DFT results

| Crystal | Symmetry | System | Method | Remark | Result |
|---|---|---|---|---|---|
| B6N5P | Cm | ε_biax = +2% in the (010) plane | MACE-MPA-0 (machine-learned potential) | - | E(ε) − E(0) 11.38 meV/atom; mean in-plane stress σ_∥ (positive = tensile) 12.84 GPa |
| K2NiF4-type C2S | - | +2% biaxial strain in (110), no Poisson relaxation | rigid-ion Morse (force field) | - | E(ε) − E(0) 11.46 meV/atom; mean in-plane stress σ_∥ (positive = tensile) 7.889 GPa |
| TaMoN2 | P63/mmc | ε_biax = +1.5% in the (10-10) plane | MACE-MPA-0 (machine-learned potential) | - | E(ε) − E(0) 9.762 meV/atom; mean in-plane stress σ_∥ (positive = tensile) 9.633 GPa |
| PtCoNi2Si4 | Pm | +1.6% uniaxial strain along [010], other dimensions held | PET-OMAD-S (machine-learned potential) | - | E(ε) − E(0) 2.229 meV/atom; uniaxial stress (tension positive) 3.527 GPa |
| zinc-blende boron phosphide | F-43m | ε_biax = +1.2% in the (110) plane | DFT-PBEsol | - | E(ε) − E(0) 4.359 meV/atom; mean in-plane stress σ_∥ (positive = tensile) 5.075 GPa |
| KLaTiO4 | P4/nmm | +0.8% biaxial strain in the (001) plane | DFT-r2SCAN | - | E(ε) − E(0) 0.853 meV/atom; mean in-plane stress σ_∥ (positive = tensile) 1.367 GPa |
| Pb2SSe | - | free-standing 2D crystal, in-plane uniaxial ε = -1%, ⊥ shortest lattice translation | PET-OMat-S (machine-learned potential) | - | E(ε) − E(0) 0.325 meV/atom; 2D uniaxial stress σ (positive in tension) -0.222 N/m |
| Hf2ZrTiSi4 | Pm | ε_biax = +0.75% in the (100) plane | PET-OMAD-S (machine-learned potential) | - | E(ε) − E(0) 1.746 meV/atom; mean in-plane stress σ_∥ (positive = tensile) 2.239 GPa |
| titania-II | - | ε_biax = +1.2% in the (010) plane | PET-OMat-S (machine-learned potential) | - | E(ε) − E(0) 3.416 meV/atom; mean in-plane stress σ_∥ (positive = tensile) 4.336 GPa |
| AgCuO | Cmme | -1% uniaxial strain along [001] | DFT-PBEsol | - | E(ε) − E(0) 0.090 meV/atom; uniaxial stress (tension positive) -0.069 GPa |
| Bi8Te9 | R-3m | +1.5% biaxial strain in the (0001) plane | PBE+D3(BJ) | - | E(ε) − E(0) 2.882 meV/atom; mean in-plane stress σ_∥ (positive = tensile) 0.906 GPa |
| C54 titanium disilicide | Fddd | +0.75% strain applied along the [010] axis | SevenNet-0 (machine-learned potential) | - | E(ε) − E(0) 0.324 meV/atom; uniaxial stress (tension positive) 0.985 GPa |
| CoNi3Si4 | Pm | +1% strain applied along the [010] axis | DFT-PBE | doubtful | E(ε) − E(0) 0.095 meV/atom |
| In3GaS4 | - | sheet, +1% biaxial strain in its plane | SevenNet-0 (machine-learned potential) | - | E(ε) − E(0) 1.568 meV/atom; average in-plane stress (tensile positive) 0.762 N/m |
| HfTi2VS8 | Pmmm | +1% biaxial strain in the (100) plane | SevenNet-0 (machine-learned potential) | - | E(ε) − E(0) 1.429 meV/atom; mean in-plane stress σ_∥ (positive = tensile) 1.129 GPa |
| wurtzite boron nitride | - | +3% biaxial strain in (0001), no Poisson relaxation | DFT-PBEsol | - | E(ε) − E(0) 33.24 meV/atom; mean in-plane stress σ_∥ (positive = tensile) 28.35 GPa |
| HfZr2TiO8 | Pm | -1% biaxial strain in the (010) plane | MACE-MPA-0 (machine-learned potential) | - | E(ε) − E(0) 2.048 meV/atom; mean in-plane stress σ_∥ (positive = tensile) -2.836 GPa |
| InH2F | P4/mmm | +0.75% strain applied along the [001] axis | PET-OMat-S (machine-learned potential) | - | E(ε) − E(0) 0.590 meV/atom; uniaxial stress (tension positive) 1.574 GPa |
| CsCuO2 | Cmcm | ε_biax = +0.75% in the (001) plane | PET-MAD-S 1.6 (machine-learned potential) | - | E(ε) − E(0) 0.515 meV/atom; mean in-plane stress σ_∥ (positive = tensile) 0.516 GPa |
| TiMo4Cr3N8 | P3m1 | -3% biaxial strain in the (0001) plane | MACE-MPA-0 (machine-learned potential) | - | E(ε) − E(0) 37.88 meV/atom; mean in-plane stress σ_∥ (positive = tensile) -22.65 GPa |
| WMoGe2Si2 | Amm2 | +1% biaxial strain in the (001) plane, other dimensions held | PET-MAD-S 1.6 (machine-learned potential) | - | E(ε) − E(0) 3.907 meV/atom; mean in-plane stress σ_∥ (positive = tensile) 4.343 GPa |
| zinc metagermanate ilmenite | - | -2% strain applied along the [1-100] axis | DFT-PBE | - | E(ε) − E(0) 2.980 meV/atom; uniaxial stress (tension positive) -4.503 GPa |
| HfFeSe | F-43m | +2.4% strain applied along the [111] axis | DFT (LDA) | doubtful: it includes the strain energy of another functional's geometry | E(ε) − E(0) 7.938 meV/atom |
| MoSTe | - | free-standing 2D crystal, +2% in-plane biaxial strain | Stillinger-Weber (force field) | - | E(ε) − E(0) 7.644 meV/atom; average in-plane stress (tensile positive) 1.782 N/m |